Computed values

Formula, Space group, Functional, Hole effective mass m_h* harmonically averaged over directions [m_0]
Mg2SnSiN4, I-4, DFT-LDA, 1.061